DFT results

rSCAN run on tetragonal CeFeGe3 (cerium iron germanide) [I4mm, tetragonal] (remark: doubtful: the average over energy may be far from the value at the Fermi level itself, and can even change the other way) finished: density of states within about 0.2 eV of the Fermi level = 0.907 states/eV per atom
r2SCAN+SOC run on rhombohedral SrAl2P2 (strontium aluminum phosphide) [R-3m, rhombohedral] finished: mean electron mass = 0.36 m_e